Calculated properties

Task: estimate the HSE06 on r2SCAN geometries result for a Zn atom (bonded to 4 O; 3.80 Å from the defect) at interstitial H (charge +1; as a hydroxyl; nearest metals Zn at 2.1 Å, Zn at 2.4 Å, In at 2.6 Å, In at 2.7 Å and Zn at 2.7 Å) in amorphous In-Zn oxide (In:Zn = 1:3) (remark: such values missed their lab check; a learned potential made the glass; includes a lasting rearrangement of the glass; the sign means little, as η is near 1).
Answer: quadrupole coupling C_Q of ⁶⁷Zn -17.5 MHz

Q: What does r²SCAN give for a Zn atom (bonded to 3 O; 3.12 Å from the defect) at interstitial H (charge -1; as a hydroxyl; nearest metals Zn at 2.6 Å, In at 2.8 Å, In at 2.8 Å, Zn at 2.9 Å and Zn at 3.1 Å) in InGaZnO$_4$ (amorphous, low density, 4.75 g/cm³) (remark: such values missed their lab check; a learned potential made the glass; it may ionize in a larger cell; metals trap two of the electrons, and in HSE06 such forms are almost never as stable as charge +1)?
A: The quadrupole coupling C_Q of ⁶⁷Zn is 48.5 MHz and the field-gradient asymmetry η is 0.65.